Calculated properties

Formula & Symmetry & Functional & Result \\
\hline
monoclinic Cs₂AgPuI₆ & C2/m & r2SCAN+U & average partial charge on cesium by Bader partitioning 0.87 e; average partial charge on silver by Bader partitioning 0.37 e; average partial charge on plutonium by Bader partitioning 1.76 e; average partial charge on iodine by Bader partitioning -0.64 e \\
6R-tantalum diselenide & - & r2SCAN+rVV10 & average partial charge on tantalum by Bader partitioning 1.67 e; average partial charge on selenium by Bader partitioning -0.84 e \\
orthorhombic Cr₂Rh₃Zn & Pmmm & r2SCAN meta-GGA & average partial charge on chromium by Bader partitioning 0.89 e; average partial charge on rhodium by Bader partitioning -0.71 e; average partial charge on zinc by Bader partitioning 0.35 e \\
orthorhombic AcTeBr & Pnma & r2SCAN+rVV10 & average partial charge on actinium by Bader partitioning 2.02 e; average partial charge on tellurium by Bader partitioning -1.24 e; average partial charge on bromine by Bader partitioning -0.78 e \\
orthorhombic ScPaS₃ & Cmcm & r2SCAN meta-GGA & average partial charge on scandium by Bader partitioning 1.79 e; average partial charge on protactinium by Bader partitioning 2.08 e; average partial charge on sulfur by Bader partitioning -1.29 e \\
orthorhombic Pd₅AuIn₂ & Pbam & r2SCAN meta-GGA & average partial charge on palladium by Bader partitioning -0.27 e; average partial charge on gold by Bader partitioning -0.38 e; average partial charge on indium by Bader partitioning 0.88 e \\
monoclinic Cs₂ThI₈ & C2/m & r2SCAN+rVV10 & average partial charge on cesium by Bader partitioning 0.84 e; average partial charge on thorium by Bader partitioning 2.26 e; average partial charge on iodine by Bader partitioning -0.49 e \\
FrEuF3 & Pm-3m & r2SCAN meta-GGA & average partial charge on francium by Bader partitioning 0.91 e; average partial charge on europium by Bader partitioning 1.69 e; average partial charge on fluorine by Bader partitioning -0.86 e \\
cubic ScCuAuAl & F4̄3m & r2SCAN meta-GGA & average partial charge on scandium by Bader partitioning 1.58 e; average partial charge on copper by Bader partitioning -0.70 e; average partial charge on gold by Bader partitioning -2.10 e; average partial charge on aluminum by Bader partitioning 1.21 e \\
monoclinic Rb₂CeScSe₄ & P2/m & r2SCAN+rVV10 & average partial charge on rubidium by Bader partitioning 0.78 e; average partial charge on cerium by Bader partitioning 1.80 e; average partial charge on scandium by Bader partitioning 1.84 e; average partial charge on selenium by Bader partitioning -1.30 e \\
rhombohedral Ca₄Ag₂Ge & R3̄m & r2SCAN meta-GGA & average partial charge on calcium by Bader partitioning 1.30 e; average partial charge on silver by Bader partitioning -1.69 e; average partial charge on germanium by Bader partitioning -1.83 e \\
orthorhombic Cu₃GaGe & Pmmn & r2SCAN meta-GGA & average partial charge on copper by Bader partitioning -0.08 e; average partial charge on gallium by Bader partitioning 0.26 e; average partial charge on germanium by Bader partitioning 0.00 e \\
tetragonal Cu₁₂ZnGe₃ & P4/mmm & r2SCAN meta-GGA & average partial charge on copper by Bader partitioning 0.01 e; average partial charge on zinc by Bader partitioning 0.24 e; average partial charge on germanium by Bader partitioning -0.11 e \\
tetragonal MnNi₂Pd & P4/mmm & r2SCAN meta-GGA & average partial charge on manganese by Bader partitioning 0.79 e; average partial charge on nickel by Bader partitioning -0.08 e; average partial charge on palladium by Bader partitioning -0.63 e \\
triclinic Ni₇Pt₂Cu & P1̄ & r2SCAN meta-GGA & average partial charge on nickel by Bader partitioning 0.15 e; average partial charge on platinum by Bader partitioning -0.64 e; average partial charge on copper by Bader partitioning 0.20 e \\
orthorhombic LaCu₆ & Pnma & r2SCAN meta-GGA & average partial charge on lanthanum by Bader partitioning 1.46 e; average partial charge on copper by Bader partitioning -0.24 e \\
rhombohedral K₂Zn₃ScF₁₂ & R3̄m & r2SCAN meta-GGA & average partial charge on potassium by Bader partitioning 0.95 e; average partial charge on zinc by Bader partitioning 1.63 e; average partial charge on scandium by Bader partitioning 2.24 e; average partial charge on fluorine by Bader partitioning -0.75 e \\
trirutile Cr₂TeO₆ & - & r2SCAN+U & average partial charge on chromium by Bader partitioning 1.94 e; average partial charge on tellurium by Bader partitioning 3.46 e; average partial charge on oxygen by Bader partitioning -1.22 e \\
monoclinic C₁₉H₁₄BrNO₅ & P2₁ & r2SCAN+rVV10 & average partial charge on carbon by Bader partitioning 0.16 e; average partial charge on hydrogen by Bader partitioning 0.08 e; average partial charge on oxygen by Bader partitioning -0.91 e; average partial charge on nitrogen by Bader partitioning 0.46 e; average partial charge on bromine by Bader partitioning -0.09 e \\
hexagonal Sr₂Rh₁₂Ge₇ & P6̄ & r2SCAN meta-GGA & average partial charge on strontium by Bader partitioning 1.37 e; average partial charge on rhodium by Bader partitioning -0.40 e; average partial charge on germanium by Bader partitioning 0.29 e \\
palmierite-type tribarium phosphate & - & r2SCAN meta-GGA & average partial charge on barium by Bader partitioning 1.66 e; average partial charge on phosphorus by Bader partitioning 3.85 e; average partial charge on oxygen by Bader partitioning -1.58 e \\
KYMnS3 & Cmcm & r2SCAN+rVV10 & average partial charge on potassium by Bader partitioning 0.84 e; average partial charge on yttrium by Bader partitioning 2.01 e; average partial charge on manganese by Bader partitioning 1.10 e; average partial charge on sulfur by Bader partitioning -1.32 e \\
monoclinic PTeSe₃ & P2₁/c & r2SCAN+rVV10 & average partial charge on phosphorus by Bader partitioning 0.40 e; average partial charge on tellurium by Bader partitioning 0.43 e; average partial charge on selenium by Bader partitioning -0.28 e \\
tetragonal Sc₂PdCu₂ & P4/mbm & r2SCAN meta-GGA & average partial charge on scandium by Bader partitioning 1.59 e; average partial charge on palladium by Bader partitioning -1.10 e; average partial charge on copper by Bader partitioning -1.04 e \\